* Sc3ZrSn2 in P-4m2, No. 115, Hf atom occupying a Zr lattice site, 1-in-4 replacement: PBEsol mean density of states in a window of roughly ±0.4 eV centred on EF 0.846 states/eV per atom
* La2Pd3ZnSn4 in C222, No. 21, Al atom occupying a Sn lattice site (site 1 of 3), 1-in-12 replacement: rev-vdW-DF2 mean density of states in a window of roughly ±0.4 eV centred on EF 0.421 states/eV per atom
* Ti5CrSi2 in P-4m2: MS1 mean density of states in a window of roughly ±0.4 eV centred on EF 1.311 states/eV per atom
* BiSb2GaTe6 in Cm, No. 8, neutral Sb vacancy (site 2 of 2), 30-site supercell: HSE06 mean density of states in a window of roughly ±0.4 eV centred on EF 0.336 states/eV per atom
* FeAl5 in P21/m: HSE06 mean density of states in a window of roughly ±0.4 eV centred on EF 0.219 states/eV per atom
* NbW3Se6Te2 in P3m1, No. 156, Bi atom occupying a Te lattice site (site 1 of 2), 1-in-6 replacement: rev-vdW-DF2 (remark: doubtful: the average over energy may be far from the value at the Fermi level itself, and can even change the other way) mean density of states in a window of roughly ±0.4 eV centred on EF 0.418 states/eV per atom
* TaMo6 in R-3: r2SCAN mean density of states in a window of roughly ±0.4 eV centred on EF 0.514 states/eV per atom
* Sc5IrZn4 in P4/mmm, No. 123, Mn atom occupying a Sc lattice site (site 1 of 3), 1-in-20 replacement: PBEsol mean density of states in a window of roughly ±0.4 eV centred on EF 0.725 states/eV per atom, spin polarisation in the vicinity of the Fermi level -3.37 %, largest local spin magnetic moment μ_spin 3.559 μB
* GeSiC3 in Cm, No. 8, P atom occupying a C lattice site (site 6 of 6), 1-in-18 replacement: SCAN+rVV10 mean density of states in a window of roughly ±0.4 eV centred on EF 0.128 states/eV per atom
* YPdSn in P31m, No. 157: r2SCAN mean density of states in a window of roughly ±0.4 eV centred on EF 0.380 states/eV per atom
* CaPd3Ge2 in P63/mmc, No. 194, neutral Pd vacancy (12-fold site), 36-site supercell: PBEsol mean density of states in a window of roughly ±0.4 eV centred on EF 0.441 states/eV per atom
* A15 W3Si: HSE06 mean density of states in a window of roughly ±0.4 eV centred on EF 0.351 states/eV per atom
* Ba2InGa3Ge4 in P-4m2, No. 115, neutral antisite In on the Ge sublattice (site 3 of 3), 30-site supercell: TM mean density of states in a window of roughly ±0.4 eV centred on EF 0.320 states/eV per atom
* NbCo2Te3 in P21/m, No. 11, neutral Co vacancy (9-fold site), 24-site supercell: LDA mean density of states in a window of roughly ±0.4 eV centred on EF 0.865 states/eV per atom, spin polarisation in the vicinity of the Fermi level -28.12 %, net spin magnetic moment per cell 6.458 μB, largest local spin magnetic moment μ_spin 1.189 μB
* InBi in P4/nmm, Re substituting for In, 1 in 16: vdW-DF3-opt2 mean density of states in a window of roughly ±0.4 eV centred on EF 0.437 states/eV per atom
* PtNb2S6, atomically thin sheet: MS-B86bl mean density of states in a window of roughly ±0.4 eV centred on EF 0.142 states/eV per atom
* Sr3Ca5 in R-3m, neutral Sr vacancy (next to 3 Ca and 9 Sr), 32-atom cell: PBEsol mean density of states in a window of roughly ±0.4 eV centred on EF 1.231 states/eV per atom
* GeSi13C2 in Cm, neutral Si vacancy (site 8 of 10), 32-atom cell: vdW-DF-C09 mean density of states in a window of roughly ±0.4 eV centred on EF 0.169 states/eV per atom
* Ca3Pd7Ag2 in C2/m, No. 12, neutral Pd vacancy (6-fold site), 36-site supercell: HSE06 mean density of states in a window of roughly ±0.4 eV centred on EF 0.273 states/eV per atom
* L12 Pt3Ag, As atom occupying an Ag lattice site, 1-in-8 replacement: SG4 mean density of states in a window of roughly ±0.4 eV centred on EF 0.833 states/eV per atom
* Hf3C2Sn in P63/mmc, Cd substituting for Sn, 1 in 6: PBEsol mean density of states in a window of roughly ±0.4 eV centred on EF 0.236 states/eV per atom
* Ta3Co6AsP5 in P31m, No. 157, intermediate pair: HSE03 mean density of states in a window of roughly ±0.4 eV centred on EF 0.406 states/eV per atom
* Hf3Cu4SiGe in P-6, No. 174: HSE03 mean density of states in a window of roughly ±0.4 eV centred on EF 0.272 states/eV per atom
* CuInGe2O6 in R3, Pb substituting for Cu, 1 in 4: v2-sregTM mean density of states in a window of roughly ±0.4 eV centred on EF 0.095 states/eV per atom